r2SCAN with the RPA's correction gives a neutral V_{N} center in tetragonal Ti4MoN5 in I4/m an energy of a vacancy of N with the RPA's correction of 1.29 eV.
r2SCAN with the RPA's correction predicts that a neutral V_{N} center in hexagonal Cr5N6 in P63/mcm has an energy of a vacancy of N with the RPA's correction of 1.59 eV.